Computed values

| crystal | symmetry | system | method | remark | result |
|---|---|---|---|---|---|
| MnMgSi | P4/nmm, #129 | neutral vacant Mn site (Va_Mn), 24 atoms per supercell | DFT-LDA | - | D(E) averaged from about 0.4 eV below to about 0.4 eV above E_F 0.640 states/eV per atom; spin polarization P close to the Fermi level 2.26 %; net μ_spin per cell 10.38 Bohr magnetons; maximum site-projected spin moment 2.013 Bohr magnetons |
| AlZr2Sc | P4/mmm, #123 | Hf substitutional on Zr (Hf_Zr), doped with 6.25% hafnium | rev-vdW-DF2 | - | D(E) averaged from about 0.4 eV below to about 0.4 eV above E_F 0.966 states/eV per atom |
| ordered In2.5Ga0.5S4 | I-4, #82 | neutral native In interstitial (In_i), 28 atoms per supercell | optB88-vdW | - | D(E) averaged from about 0.4 eV below to about 0.4 eV above E_F 0.248 states/eV per atom |
| Al4GaAu3La2 | P-4m2, #115 | neutral vacant Al site (Va_Al) (site 3 of 3), 30 atoms per supercell | r²SCAN | - | D(E) averaged from about 0.4 eV below to about 0.4 eV above E_F 0.481 states/eV per atom |
| Ni5Rh2Ir | I4/mmm, #139 | - | r²SCAN | - | D(E) averaged from about 0.4 eV below to about 0.4 eV above E_F 1.218 states/eV per atom; spin polarization P close to the Fermi level -39.19 %; maximum site-projected spin moment 0.948 Bohr magnetons |
| BaPt4In | F-43m | neutral He interstitial, 24-atom cell | GGA-PBEsol | - | D(E) averaged from about 0.4 eV below to about 0.4 eV above E_F 0.380 states/eV per atom |
| Ni2Ir | I4/mmm, #139 | Pt substitutional on Ir (Pt_Ir), doped with 11.1% platinum | OFR2 | - | D(E) averaged from about 0.4 eV below to about 0.4 eV above E_F 1.666 states/eV per atom |
| CaZn2 | P63/mmc | Mg substituting for Zn (6-fold site), 1 in 24 | r²SCAN | - | D(E) averaged from about 0.4 eV below to about 0.4 eV above E_F 0.439 states/eV per atom |
| PdCuAl2 | P4/mmm | neutral Cu-on-Al antisite, 32-atom cell | r2SCAN+SOC | - | D(E) averaged from about 0.4 eV below to about 0.4 eV above E_F 0.213 states/eV per atom |
| CaHf2Ir2 | I4/mmm | Sc substituting for Hf, 1 in 10 | GGA-PBEsol | - | D(E) averaged from about 0.4 eV below to about 0.4 eV above E_F 0.583 states/eV per atom |
| Cr3Si-type Nb3Si | - | Mn substitutional on Si (Mn_Si), doped with 25% manganese | HSE | - | D(E) averaged from about 0.4 eV below to about 0.4 eV above E_F 0.681 states/eV per atom |
| Mo2W5Nb | I4/mmm, #139 | neutral antisite Nb on the Mo sublattice (Nb_Mo), 32 atoms per supercell | HISS | - | D(E) averaged from about 0.4 eV below to about 0.4 eV above E_F 0.304 states/eV per atom |
| MoNbZr | Imma, #74 | neutral antisite Nb on the Zr sublattice (Nb_Zr), 36 atoms per supercell | HSE | - | D(E) averaged from about 0.4 eV below to about 0.4 eV above E_F 0.876 states/eV per atom |
| Ta2TiCr2C5 | R3m, #160 | Nb substitutional on Ti (Nb_Ti), substitution level 1/4 | r²SCAN | not the ground state | D(E) averaged from about 0.4 eV below to about 0.4 eV above E_F 0.307 states/eV per atom; spin polarization P close to the Fermi level 27.09 %; maximum site-projected spin moment 2.281 Bohr magnetons |
| Y4Au3Zn | Pmm2 | - | r2SCAN+SOC | - | D(E) averaged from about 0.4 eV below to about 0.4 eV above E_F 0.729 states/eV per atom |
| Al4Co | C2/m | - | r²SCAN | - | D(E) averaged from about 0.4 eV below to about 0.4 eV above E_F 0.307 states/eV per atom |
| RhIr3La2Ge4 | P-4m2, #115 | neutral vacant Ge site (Va_Ge) (site 1 of 3), 30 atoms per supercell | optB88-vdW | - | D(E) averaged from about 0.4 eV below to about 0.4 eV above E_F 0.591 states/eV per atom |
| SnAg2La5 | I4/mcm, #140 | neutral vacant Sn site (Va_Sn), 32 atoms per supercell | r²SCAN | - | D(E) averaged from about 0.4 eV below to about 0.4 eV above E_F 1.172 states/eV per atom |
| Ag7Cu | Cmmm | - | GGA-PBEsol | - | D(E) averaged from about 0.4 eV below to about 0.4 eV above E_F 0.256 states/eV per atom |
| Ti5Sc3N8 | R-3m, #166 | - | LDA+U | - | D(E) averaged from about 0.4 eV below to about 0.4 eV above E_F 0.336 states/eV per atom |
| ZrMgSb2 | P-3m1, #164 | - | v2-sregTM | - | D(E) averaged from about 0.4 eV below to about 0.4 eV above E_F 0.343 states/eV per atom |
| MgLaCu2Ga2 | C2/m | neutral He interstitial, 24-atom cell | r2SCAN+SOC | - | D(E) averaged from about 0.4 eV below to about 0.4 eV above E_F 0.458 states/eV per atom |
| Ga3In3N4As2 | Cm, #8 | neutral antisite Ga on the In sublattice (Ga_In) (next to 1 N), 36 atoms per supercell | HSE12s | - | D(E) averaged from about 0.4 eV below to about 0.4 eV above E_F 0.051 states/eV per atom |
| Rh2MnTeO8 | P2/m, #10 | neutral vacant O site (Va_O) (next to 2 Rh and 1 Te), 24 atoms per supercell | r2SCAN+rVV10 | - | D(E) averaged from about 0.4 eV below to about 0.4 eV above E_F 0.328 states/eV per atom; spin polarization P close to the Fermi level 12.47 %; net μ_spin per cell 6.042 Bohr magnetons; maximum site-projected spin moment 2.696 Bohr magnetons |
| Pb2CGe | R3m, #160 | N substitutional on C (N_C), doped with 25% nitrogen | r²SCAN | - | D(E) averaged from about 0.4 eV below to about 0.4 eV above E_F 0.301 states/eV per atom |
| GaBa4O | Pmn2_1, #31 | neutral vacant O site (Va_O), 24 atoms per supercell | HSEsol | - | D(E) averaged from about 0.4 eV below to about 0.4 eV above E_F 0.752 states/eV per atom |
| CuAu5Ca6 | C2/m, #12 | neutral antisite Cu on the Ca sublattice (Cu_Ca) (next to 6 Au and 2 Cu), 36 atoms per supercell | r2SCAN+SOC | - | D(E) averaged from about 0.4 eV below to about 0.4 eV above E_F 0.528 states/eV per atom |
| SnYSe2O | P4/nmm, #129 | - | HSE06+D3(BJ) | - | D(E) averaged from about 0.4 eV below to about 0.4 eV above E_F 0.117 states/eV per atom |
| In3Au2Pd3 | P6_3/mcm, #193 | Pt substitutional on Au (Pt_Au), substitution level 1/8 | GAM | doubtful: this method may have relaxed the cell to another structure than the given one | D(E) averaged from about 0.4 eV below to about 0.4 eV above E_F 0.381 states/eV per atom |
| GaZn3Pt4 | C2/m, #12 | - | HSE | - | D(E) averaged from about 0.4 eV below to about 0.4 eV above E_F 0.176 states/eV per atom |
| Al6RhBa | P4/mmm, #123 | neutral antisite Al on the Rh sublattice (Al_Rh), 32 atoms per supercell | GGA-PBEsol | - | D(E) averaged from about 0.4 eV below to about 0.4 eV above E_F 0.326 states/eV per atom |
| CoMoNbTi | F-43m, #216 | - | optB88-vdW | - | D(E) averaged from about 0.4 eV below to about 0.4 eV above E_F 0.721 states/eV per atom |